Simulation summary

r2SCAN+rVV10 gives LiPuGa4 (P-6m2) a formation energy of -0.47 eV/atom.
r²SCAN gives TaRu3H (Pm-3m) a formation energy of -0.23 eV/atom.
r²SCAN predicts that BeCdGe2P4 (I-4) has a formation energy of -0.21 eV/atom.
r2SCANh predicts that CaMg15In8P8N32 (P1) has a formation energy of -0.87 eV/atom.
r2SCAN+rVV10 predicts that α-OsP4 (No. 14) has a formation energy of -0.46 eV/atom.
r²SCAN predicts that Ti2NbTl (Cmcm) has a formation energy of -0.05 eV/atom.
r²SCAN gives CuAl2-type AgIn2 a formation energy of -0.04 eV/atom.
r2SCAN+rVV10 gives Sr3PdAs2 (No. 62) a formation energy of -1.19 eV/atom.